Simulation summary

CaMg4Ag2 in P42/mnm, (001) surface, 4.5 Å film by r2SCAN => mean distance to the nearest neighbour 2.814 Å, distance between the film's outermost nuclei 2.380 Å, shortest distance between two atoms 2.754 Å
Cu3In2(0001) slab in P-3m1, No. 164, thickness t = 21.5 Å by r2SCAN => mean distance to the nearest neighbour 2.566 Å, distance between the film's outermost nuclei 19.69 Å, shortest distance between two atoms 2.542 Å
YNiSiN, (100) film, about 7 Å thick (on the ordered crystal's own axes), with Fe for the outermost Ni by PBEsol => mean distance to the nearest neighbour 2.009 Å, height between the outermost atoms 5.822 Å, distance from a replaced site to the nearest atom of the rest of the film 2.258 Å
rutile VO2 in P42/mnm, (001) surface, 7.0 Å film by r2SCAN (remark: doubtful) => mean distance to the nearest neighbour 1.835 Å, distance between the film's outermost nuclei 5.637 Å, shortest distance between two atoms 1.790 Å
Hf2Co4Ga3(010) slab in C2/m, No. 12, thickness t = 8.6 Å by r2SCAN => mean distance to the nearest neighbour 2.473 Å, distance between the film's outermost nuclei 6.905 Å, shortest distance between two atoms 2.417 Å
Mo4C3(11-20) slab in R3m, No. 160, thickness t = 4.5 Å by r2SCAN => mean distance to the nearest neighbour 2.006 Å, distance between the film's outermost nuclei 3.335 Å, shortest distance between two atoms 1.957 Å
Ba2SnGe in Amm2, (010) surface, 7.7 Å film by r2SCAN => mean distance to the nearest neighbour 3.101 Å, distance between the film's outermost nuclei 5.493 Å, shortest distance between two atoms 2.751 Å
GaAl4P2Sb3(010) slab in Cm, No. 8, thickness t = 8.3 Å by HSE06 => mean distance to the nearest neighbour 2.460 Å, distance between the film's outermost nuclei 7.104 Å, shortest distance between two atoms 2.319 Å
FeCoPt(110) slab in I4mm, No. 107, thickness t = 7.6 Å by PBEsol => mean distance to the nearest neighbour 2.416 Å, distance between the film's outermost nuclei 5.699 Å, shortest distance between two atoms 2.294 Å
Pd4Au3In2(001) slab in C2/m, No. 12, thickness t = 8.3 Å by r2SCAN => mean distance to the nearest neighbour 2.768 Å, distance between the film's outermost nuclei 7.187 Å, shortest distance between two atoms 2.759 Å
Cs2TlAs(010) slab in Amm2, No. 38, thickness t = 8.4 Å by HSE06 => mean distance to the nearest neighbour 3.176 Å, distance between the film's outermost nuclei 6.477 Å, shortest distance between two atoms 2.769 Å
TiV2 in P63/mmc, (10-10) surface, 13.0 Å film by r2SCAN => mean distance to the nearest neighbour 2.528 Å, distance between the film's outermost nuclei 11.41 Å, shortest distance between two atoms 2.133 Å
ScHf2N3(10-10) slab in P-3m1, No. 164, thickness t = 5.5 Å by r2SCAN => mean distance to the nearest neighbour 2.011 Å, distance between the film's outermost nuclei 4.255 Å, shortest distance between two atoms 1.947 Å
CaBe2N2(100) slab in I4/mcm, No. 140, thickness t = 5.5 Å by HSE06 => mean distance to the nearest neighbour 1.692 Å, distance between the film's outermost nuclei 4.205 Å, shortest distance between two atoms 1.499 Å
HfPt4S4Se6 in C2/m, No. 12, 2D form, 1-layer slab by r2SCAN+D3(BJ) => mean distance to the nearest neighbour 2.474 Å, height between the outermost atoms 2.921 Å, lattice constant a 3.644 Å, lattice constant b 30.94 Å
In3AlN2As2 in Cm, (010) surface, 9.1 Å film by r2SCAN => mean distance to the nearest neighbour 2.159 Å, distance between the film's outermost nuclei 8.520 Å, shortest distance between two atoms 1.833 Å
TmAgSe2(001) slab in P212121, No. 19, thickness t = 6.8 Å by PBEsol => mean distance to the nearest neighbour 2.577 Å, distance between the film's outermost nuclei 6.479 Å, shortest distance between two atoms 2.495 Å
AgCu8(0001) slab in R-3, No. 148, thickness t = 18.8 Å by r2SCAN => mean distance to the nearest neighbour 2.537 Å, distance between the film's outermost nuclei 16.77 Å, shortest distance between two atoms 2.503 Å
Al2BPAs2(11-20) slab in P3m1, No. 156, thickness t = 5.6 Å by PBEsol => mean distance to the nearest neighbour 2.191 Å, distance between the film's outermost nuclei 4.619 Å, shortest distance between two atoms 1.834 Å
TaWC2, (11-20) film, about 7 Å thick, with Ti for the outermost Ta by PBEsol => mean distance to the nearest neighbour 2.094 Å, height between the outermost atoms 5.795 Å, distance from a replaced site to the nearest atom of the rest of the film 1.994 Å
MgHg2S3 in Cmc21, (100) surface, 18.4 Å film by HSE06 => mean distance to the nearest neighbour 2.469 Å, distance between the film's outermost nuclei 16.55 Å, shortest distance between two atoms 2.424 Å
TiTaO4(001) slab in P2/c, No. 13, thickness t = 5.0 Å by r2SCAN => mean distance to the nearest neighbour 1.887 Å, distance between the film's outermost nuclei 4.067 Å, shortest distance between two atoms 1.876 Å
Ag2CuSbSe4(100) slab in I-42m, No. 121, thickness t = 5.7 Å by r2SCAN => mean distance to the nearest neighbour 2.494 Å, distance between the film's outermost nuclei 5.628 Å, shortest distance between two atoms 2.404 Å
Sc4RhPd3(110) slab in P4/mmm, No. 123, thickness t = 6.8 Å by r2SCAN => mean distance to the nearest neighbour 2.742 Å, distance between the film's outermost nuclei 4.654 Å, shortest distance between two atoms 2.620 Å
ScPd4As2(001) slab in P42/mnm, No. 136, thickness t = 4.0 Å by r2SCAN => mean distance to the nearest neighbour 2.475 Å, distance between the film's outermost nuclei 2.391 Å, shortest distance between two atoms 2.433 Å
ordered GeS0.5Te0.5(110) slab in P21/m, No. 11, thickness t = 16.4 Å by HSE06 => mean distance to the nearest neighbour 2.533 Å, distance between the film's outermost nuclei 16.52 Å, shortest distance between two atoms 2.342 Å
ScHfIr2, (100) thin film, ~9 Å slab cut parallel to {110} of the cubic parent structure, with Pt occupying the outermost Ir sites by PBEsol => mean distance to the nearest neighbour 2.742 Å, height between the outermost atoms 7.084 Å, distance from a replaced site to the nearest atom of the rest of the film 2.681 Å
MgPtIn(100) slab in I4mm, No. 107, thickness t = 5.2 Å by r2SCAN => mean distance to the nearest neighbour 2.710 Å, distance between the film's outermost nuclei 3.980 Å, shortest distance between two atoms 2.667 Å
MgAg8In2(110) slab in C2/m, No. 12, thickness t = 8.1 Å by r2SCAN => mean distance to the nearest neighbour 2.827 Å, distance between the film's outermost nuclei 7.125 Å, shortest distance between two atoms 2.723 Å
LaPdCuSn2(010) slab in P21/m, No. 11, thickness t = 8.9 Å by r2SCAN => mean distance to the nearest neighbour 2.745 Å, distance between the film's outermost nuclei 7.214 Å, shortest distance between two atoms 2.571 Å
MgScZrIr(110) slab in F-43m, No. 216, thickness t = 4.7 Å by r2SCAN => mean distance to the nearest neighbour 2.684 Å, distance between the film's outermost nuclei 2.972 Å, shortest distance between two atoms 2.565 Å
ordered NbW0.8Mo0.2(101) slab in P4/mmm, No. 123, thickness t = 6.3 Å by r2SCAN => mean distance to the nearest neighbour 2.649 Å, distance between the film's outermost nuclei 5.294 Å, shortest distance between two atoms 2.531 Å